PtAl2 in Fm-3m, free-standing (110) slab, 2.29 nm thick,, number of atomic layers N = 11
functional: PBEsol + non-self-consistent spin-orbit coupling on rescaled r2SCAN geometries
Fermi-level DOS per atom: 0.424 states/(eV atom)

amorphous 10:1:1 indium-gallium-zinc oxide, Zn atom (bonded to 4 O; 1.94 Å from the defect) at an O vacancy (charge +2; the missing O was bonded to 2 In and 1 Zn; nearest metals Zn at 1.9 Å, In at 2.2 Å, In at 2.3 Å, In at 3.2 Å and In at 3.5 Å)
functional: HSE06 on r2SCAN geometries
remark: such values missed their lab check; a learned potential made the glass
C_Q(⁶⁷Zn): -23.2 MHz

Ta3N5 glass, one H2 molecule, most favorable site in one cell, center to nearest glass atom 2.58 Å before insertion, shortest contact after insertion 2.45 Å for H–N, no thermal motion
functional: r2SCAN+rVV10
remark: a learned potential made the glass; for the intact gas, which may also react with the glass
rigid-host harmonic ω_max of the guest: 4350 cm^-1
2nd largest harmonic wavenumber of the guest species with the host immobilized: 560 cm^-1
ω_harm of the guest (3rd highest mode, fixed host): 460 cm^-1
4th highest harmonic vibrational wavenumber of the guest in the rigid glass: 410 cm^-1
5th highest harmonic vibrational wavenumber of the guest in the rigid glass: 310 cm^-1
6th highest harmonic vibrational wavenumber of the guest in the rigid glass: 160 cm^-1

lone Ni ad-atom on Nb(110)
functional: transition-state theory on PBEsol with r2SCAN+rVV10's prefactor
remark: the same calculation in r2SCAN+rVV10 missed its lab check on barriers
jump rate per path along the easiest diffusion direction at 25 °C: 170000 s⁻¹
jump rate per path along the easiest diffusion direction at 100 °C: 4.4e+06 s⁻¹
jump rate per path along the easiest diffusion direction at 250 °C: 1.7e+08 s⁻¹
jump rate per path along the easiest diffusion direction at 400 °C: 1.3e+09 s⁻¹

bare monoclinic-phase HfO2 (001) substrate, surface Hf atom (bonded to 6 O, and to O of the adsorbate; 1.2 Å below the adsorbate-free surface's top heavy atom) beside intact adsorbed RuO4, 0.95 nm⁻² coverage
functional: r2SCAN ΔSCF on r2SCAN+rVV10 geometries
remark: its lab check passed, but had no case like this; the surface is metastable, as it has a lower form; its calibration, in a metal, may not carry over; a bond of the surface opens; less sure for a transition metal in a compound
EB(Hf 4f7/2) (adsorbate-free surface E_vac = 0, calibrated to one experimental line): 21.98 eV

hydroxylated β-Ga2O3(010) with 5.8 terminal and 5.8 bridging OH/nm², reaction OH* + tBuOH → OtBu* + H2O (surface group's replacement), 1.37 nm² slab cell
functional: transition-state theory on rev-vdW-DF2//r2SCAN+rVV10
remark: not checked against measurements; the barrier may be largely the molecule's release from another site
log10[k(100 °C)/s⁻¹], starting from the adsorbed state: 2.7
log10[k(200 °C)/s⁻¹], starting from the adsorbed state: 4.8
log10[k(300 °C)/s⁻¹], starting from the adsorbed state: 6.1
log10[k(400 °C)/s⁻¹], starting from the adsorbed state: 7.1

the reaction Si2H6* → SiH3SiH2* + H* on Si-terminated Mo3Si(110) precovered with 8.9 Cl per nm², 1.35 nm² cell
functional: RPBE//rev-vdW-DF2
remark: not checked against measurements; an adsorbed state may be short-lived; the layer rearranges into a higher form than its reference, and a lower one may exist
ΔE_rxn (species adsorbed separately): 1.57 eV

hexagonal La2O3 in P-3m1, Y_La-Al_La associate, charge 0, atom: Y with 7 O at 2.20 to 2.77 Å and 1 Al at 3.22 Å, part of the defect
functional: r2SCAN ΔSCF
remark: such values missed their lab check, which had only other elements
Y 3d core-level shift with respect to Y_La in the 0 charge state: 0.04 eV
Y 3d initial-state CLS vs. Y_La (q = 0): 0.01 eV
final-state contribution to the Y 3d core-level shift relative to Y on the La site in charge state 0: 0.03 eV

α-cristobalite SiO2 cut along the (101) plane and hydroxylated to 4.9 Q³ Si–OH groups per nm², etch step (*O)SiF(CH3)2 + HF(g) + NH3(g) → *OH + NH3(g) + SiF2(CH3)2(g) (HF breaking the last Si-O back bond, with NH3 as the proton's relay), periodic slab with a lateral area of 1.63 nm²
functional: HSE06-D3(BJ)//r2SCAN+rVV10 with a CCSD(T) cluster correction
remark: not checked against measurements
ΔE (separated reactants → separated products): 0.06 eV
reaction energy from separated reactants to adsorbed products: -1.02 eV
product desorption energy (total for both gas molecules): 1.08 eV

AlH2(CH3)(ads) → AlH(CH3)(ads) + H(ads) on Al-terminated NiAl(100)
functional: rev-vdW-DF2
remark: this method missed its lab check
forward barrier Ea,fwd, referenced to the adsorbed reactant: 0.38 eV
transition-state energy relative to the gas-phase reactant: -2.38 eV

pristine (111) facet of Au, ordered monolayer of the carboxylic acid C12H24O2 (R-COOH → RCOO* + ½ H2, R = undecyl), 4.58 × 10¹⁴ molecules/cm², 1 per cell
functional: optB88-vdW on rev-vdW-DF2 geometries
remark: not checked against measurements; noisy by about 0.05 eV; without the herringbone reconstruction
bare-substrate work function: 5.46 eV

Se-substitutional W in freestanding ML 2H-MoSe2
functional: dielectric-dependent range-separated hybrid r2SCAN
thermodynamically stable charge state with the Fermi level at mid-gap: 0.00 e
highest accessible stable charge state q: 1 e
most negative stable charge state: -1 e

clean wurtzite ZnO(10-10) surface, ligand transfer O* + POCl3 → O-POCl2* + Cl*, which hands Cl to a top Zn atom (originally bonded to 3 O), lateral cell area of 1.34 nm²
functional: transition-state theory on ωB97M-V//r2SCAN+rVV10
remark: not checked against measurements
log10 of the kinetic constant in s⁻¹ for the adsorbed molecule passing over the barrier at 150 °C: 9.7
log10 of the kinetic constant in s⁻¹ for the adsorbed molecule passing over the barrier at 250 °C: 10.2
log10 of the kinetic constant in s⁻¹ for the adsorbed molecule passing over the barrier at 350 °C: 10.4

magnesium at the coincidence interface of rhodium (111) with silicon-terminated 3C-SiC(111), area per solute 0.75 nm², supercell with 4:3 surface cells, rotation angle 30°, in-plane strains in SiC of 0.7% and 0.7%
functional: RPBE
remark: the same calculation in r2SCAN missed its lab check; an idealized interface, with no sites tried inside the SiC; the conductor would break within itself first; includes a transfer of charge that parted faces wouldn't have
change in ideal work of separation per segregant atom, Rice-Wang thermodynamic model, segregant on the SiC fracture surface (negative if embrittling): -0.10 eV

gas-phase oxidative-addition TS for Pt(CH2CHCH2)2 + HBr → PtH(CH2CHCH2)2Br, on the singlet surface
functional: ωB97X-D3(BJ)
bond-breaking Br···H distance: 1.93 Å
Mayer bond order of the breaking Br–H bond: 0.32
forming Pt–Br bond length: 2.71 Å
Mayer's bond order for the nascent platinum-bromine bond: 0.44
forming Pt–H bond length: 1.60 Å
Mayer's bond order for the nascent platinum-hydrogen bond: 0.57

a bilayer of ZrSSe (Se-Zr-S from the bottom) on SnSe2 with its upper layer shifted 1/6 of the cell's long diagonal from AbC CbA stacking, sites lettered from the bottom, anions in capitals, strained to a common lattice, AbC AcB is at 1/3
functional: r2SCAN+rVV10
remark: not checked against measurements
relative energy ΔE (reference: AbC AcB stacking): 38.98 meV per unit cell
distance from the top atomic plane of the lower layer to the bottom atomic plane of the upper layer: 3.503 Å
electrostatic potential difference (vacuum above minus vacuum below): 31.5 mV

Ruddlesden-Popper-type Ba4Zr3O10, (001) film at 0% biaxial strain, space group Cmce, the ideal Ruddlesden-Popper cell's axes a ≤ b, single domain at 0 K and fixed strain
functional: LDA
remark: not checked against measurements; its symmetry isn't settled
smallest principal component of the static permittivity tensor: 28.2
principal static dielectric constant ε2 (ε1 ≤ ε2 ≤ ε3): 42.9
largest principal static dielectric constant: 55.1

RuTi in Pm-3m, Ir migration by the vacancy mechanism, on Ru's site, paired with a vacancy of Ru
functional: r²SCAN
Q_Bader(Ir), lowest-energy state: -2.09 e
magnetic moment of the iridium atom in the minimum-energy configuration: 0 Bohr magnetons
defect relaxation volume in the ground state: -2.9 Å^3
d_min(Ir-Ti) in the lowest-energy configuration: 2.65 Å
d_min(Ir-Ru) in the lowest-energy configuration: 3.06 Å

Si(100)-(2×1):H with one H per dimer atom, etch step H2O2(g) → H2O (near the surface, with no covalent bond to it) + O (on the site's neighbour Si and a further Si), with the surface's Si-Si and P-Si parted (the first reaction of H2O2 near the Si-Si back bond of (*Si)2(*SiH)SiH; doped with P; P in place of a subsurface Si, two bonds from the site), periodic slab with a lateral area of 1.18 nm²
functional: r2SCAN+rVV10
remark: for very heavy doping, and the dopant's effect is uncertain by about 0.1 eV
change in the slab's outward dipole per simulation cell from the unreacted surface to the products before desorption: -0.36 e Å

α-Al2O3 in R-3c, point defect Ir_Al, charge +2, spin 1, about C1 symmetry, nucleus: O with 3 Al at 1.93 to 2.11 Å and 1 Ir at 1.94 Å, 1.94 Å from the atom with the most spin
functional: HSE06
a_iso(¹⁷O): -3.55 MHz
¹⁷O anisotropic hfi parameter (A∥ − a)/2: 5.00 MHz
¹⁷O CQ: -4.17 MHz
asymmetry of the EFG tensor: 0.65
spin-up minus spin-down electron count in the atom's Voronoi cell: 0.103 electrons
s contribution to the site's PAW-sphere spin magnetisation: 0.001 electrons

β-Si3N4(0001) (NH2: 6.0 nm⁻², NH: 6.0 nm⁻²), etch step (*N)2(*NH)SiF + HF(g) → (*N)2SiF2···*NH2 (HF adding across the Si-N back bond (to *NH); biaxially strained by +2%), periodic slab with a lateral area of 1.56 nm²
functional: HSE06-D3(BJ)//r2SCAN+rVV10 with a ωB97M-V cluster correction
remark: not checked against measurements
adsorption energy of the pre-reaction complex (negative if exothermic): -0.74 eV

amorphous GeO2, reaction Ge-O + NH3 → Ge-NH2 + H-O of one molecule with one Ge-O bond, mean over 3 typical bonds
functional: r2SCAN on r2SCAN+rVV10 geometries
remark: barely checked against measurements; a learned potential made the glass; probably about 0.2 eV too low, to judge by coupled cluster on molecules; at some sites the attacked bond doesn't fully break; a higher saddle may lie on the way; includes the molecule's move from another atom, where it may react more easily; at some sites a higher saddle may lie on the way
ΔE‡ relative to the molecule's lowest minimum beside the bond: 1.97 eV

wet-etch step in which H3PO4 in water breaks the Ga-N bond of the GaN cluster model GaF2(H2O)-NHGa(OH)2(H2O), with 3 extra explicit water molecules and 1 M etchant, route where the new group first attaches to the metal
functional: ωB97M-V/SMD//B3LYP-D4
remark: this method missed its lab check; includes the metal's uptake of water; the metal may hold too few waters; forms with a further bridge, which can be much lower, were left out
ΔEel(separated reactants → reactant complex): -117.7 kJ/mol
TS1 electronic energy relative to the free reactants (Ga-O bond forms): -78.1 kJ/mol
electronic energy change from separated reactants to the intermediate in which the metal has gained a ligand other than water and the bond is still intact: -134.4 kJ/mol
ΔE‡_elec (separated reactants → TS2, Ga–N bond rupture, 2 × H transfer): -60.6 kJ/mol
electronic energy of the product complex relative to the isolated reactants: -152.4 kJ/mol

CHCCCHCO on Ir(100)
functional: optB88-vdW//rev-vdW-DF2
remark: the same calculation in rev-vdW-DF2 missed its lab check
formation energy w.r.t. CH4(g) + H2O(g) + H2(g): 5.53 eV

bilayer of α-In2Se3-type Ga2Te3 (fourfold side down) in AbBcA CbBaC stacking, sites labeled bottom to top, uppercase for anions and lowercase for cations
functional: LDA
remark: not checked against measurements; rough, as the gap is nearly or fully closed; a layer's own planes slip at some shifts, so it may keep its form only by symmetry
energy above the AbBcA BaAcB stacking: -8.53 meV per unit cell
distance from the top atomic plane of the lower layer to the bottom atomic plane of the upper layer: 3.048 Å
electrostatic potential difference (vacuum above minus vacuum below): -894.9 mV
in-plane rigid-layer mode frequency: 15.0 cm^-1
interlayer breathing frequency ωLB in the rigid-layer model: 22.2 cm^-1

gas-phase ion-pair formation e⁻ + GeMe2(NMe2) → GeMe(NMe2)⁺ + CH3⁻ + e⁻
functional: CCSD(T)//ωB97X-D3(BJ)
remark: not checked against measurements
thermochemical onset at 0 K: 9.25 eV

rutile-type TiO2 with 1 Ce substituted for Ti per 16 formula units, stress-free, space group Cm
functional: PBEsol
remark: not checked against measurements; the rutile cell can't hold a distortion that may lower it; its symmetry isn't settled
calculated energy gap: 1.9 eV

Ga/NiSi(010) (single adatom, clean surface, Pnma setting with b shortest)
functional: rev-vdW-DF2
remark: the same calculation in r2SCAN+rVV10 missed its lab check on barriers; probably depends on the cell's size; the thin slab distorts; the surface is metastable, as it has a lower form
lowest hopping diffusion barrier: 0.502 eV
activation energy for adatom hopping in the second easiest direction: 0.780 eV

non-crystalline In-Zn oxide of metal composition In:Zn = 1:3, O atom (bonded to 1 In and 3 Zn; 2.42 Å from the defect) at interstitial H (charge -1; as H on metal; nearest metals Zn at 1.6 Å, Zn at 1.7 Å, Zn at 2.0 Å, Zn at 2.6 Å and Zn at 3.4 Å)
functional: LAK on r2SCAN geometries
remark: such values missed their lab check; a learned potential made the glass; usually not the lowest form at this charge
¹⁷O NMR quadrupolar coupling parameter C_Q: 2.37 MHz

HfC in Fm-3m, Sn migration by the vacancy mechanism, on C's site, paired with a vacancy of C, rich limits set by the pure elements or spontaneous vacancies, ignoring other compounds
functional: PBEsol on r2SCAN geometries
remark: the same calculation in r2SCAN missed its lab check; diffusion in real samples may be far faster
Hf-rich activation energy for diffusion via equilibrium vacancies: 3.29 eV
C-rich activation energy for diffusion via equilibrium vacancies: 4.50 eV

monoclinic HfO2(001) between Ti3AlC(001) electrodes, C atom (bonded to 6 Ti at 2.03 to 2.16 Å; 4.1 Å from the defect's centre; 2.0 Å into the electrode from the electrode's outer plane) at N on C's site (2.1 Å into the electrode from the electrode's outer plane) in a stack
functional: r²SCAN
remark: one small model of the interface; the stack's own moments are left out
Bader partial charge q of carbon (ground state): -2.30 e

a 6-atom Nb cluster on bare CoSi2(111), ending in a Si-Co-Si trilayer, unreacted with the surface
functional: r2SCAN+rVV10
remark: this method missed its lab check; a larger cell may hold a lower, longer shape; the flat form isn't level
heaped or upright form energy, taken relative to the flat-lying form: -0.01 eV